{"compound": "TiNbB₂(0 0 1) slab", "space_group": "Amm2, No. 38", "method": "r²SCAN", "remark": "on the Nb side of (001), with the saddle 0.57 eV below the gas", "activation barrier E_a for dissociative adsorption of NH₃(g) calculated with the r2SCAN functional [eV]": 0.00}
{"compound": "Hf2Bi", "space_group": "I4/mmm", "system": "(001) surface", "method": "r²SCAN", "remark": "on (001), next to Hf", "activation barrier E_a for dissociative adsorption of NH₃(g) calculated with the r2SCAN functional [eV]": 0.53, "r2SCAN activation energy for dissociation of adsorbed NH₃ [eV]": 1.57, "r²SCAN transition state energy for dissociative chemisorption of NH₃ [eV]": 0.534}
{"compound": "LaMnAl₁₁(0 0 1) slab", "space_group": "C2/m, No. 12", "method": "r²SCAN", "remark": "on the Al side of (001), with the saddle 0.05 eV below the gas", "activation barrier E_a for dissociative adsorption of NH₃(g) calculated with the r2SCAN functional [eV]": 0.00}
{"compound": "La₄Sb₃S(011̄8) slab", "space_group": "R3̄m, No. 166", "method": "r²SCAN", "remark": "on (01−18), N next to La, H to La and Sb", "activation barrier E_a for dissociative adsorption of NH₃(g) calculated with the r2SCAN functional [eV]": 0.57, "r2SCAN activation energy for dissociation of adsorbed NH₃ [eV]": 1.43, "r²SCAN transition state energy for dissociative chemisorption of NH₃ [eV]": 0.567, "NH₃ dissociated-state energy with the fragments next to each other (r2SCAN meta-GGA) [eV]": -0.41}
{"compound": "Sc3MgO", "space_group": "Pm-3m", "system": "(100) surface", "method": "r²SCAN", "remark": "on the Sc2O side of (100), with the saddle 0.32 eV below the gas", "activation barrier E_a for dissociative adsorption of NH₃(g) calculated with the r2SCAN functional [eV]": 0.00}
{"compound": "BaZnIn₃(0 0 1) slab", "space_group": "I4mm, No. 107", "method": "r²SCAN", "remark": "on the Ba side of (001), N next to Ba, H to Ba and In", "activation barrier E_a for dissociative adsorption of NH₃(g) calculated with the r2SCAN functional [eV]": 0.61, "r2SCAN activation energy for dissociation of adsorbed NH₃ [eV]": 1.11, "r²SCAN transition state energy for dissociative chemisorption of NH₃ [eV]": 0.612}